compound	space group	functional	result
intermetallic FeCoRhIr	Pmmm, No. 47	r²SCAN	V_zz(Rh) 4.11 ×10²¹ V/m²; η of the EFG at Rh 0.35
Li2PbRuCl8	P-1	r2SCAN+rVV10 shifted to the HSE06 gap	n_∞ 2.18; electronic contribution to the dielectric constant 4.76; n(589 nm) 2.02; long-wavelength birefringence 0.331; birefringence (λ = 589 nm) 0.657; direct absorption onset at α = 1 μm⁻¹ 1.56 eV
Sc5Ni6Al	Immm	r²SCAN	mean net atomic charge of Sc from Bader analysis 1.49 e; mean net atomic charge of Ni from Bader analysis -1.43 e; mean net atomic charge of Al from Bader analysis 1.15 e
K₂HfF₆ (potassium hafnium fluoride)	C2/c, No. 15	HSE06	calculated electronic band gap 8.79 eV